Simulation summary

When CaZn₅Ga₇ (Imm2) is calculated with DFT-r2SCAN, the nearest neighbours (Zn–Zn) is 2.63 Å, the nearest neighbours (Zn–Ga) is 2.66 Å, the nearest neighbours (Ga–Ga) is 2.68 Å and the nearest neighbours (Ca–Ga) is 3.21 Å.
We ran DFT-r2SCAN on LaNi₄Al (Cmmm) and found that its field gradient Vzz (La) is 6.88 ×10²¹ V/m², its field gradient's asymmetry (La) is 0.88, its quadrupole coupling size (La) is 34.3 MHz, its highest NQR line (La) is 6.73 MHz, its field gradient Vzz (Al) is 2.31 ×10²¹ V/m² and its field gradient's asymmetry (Al) is 0.86.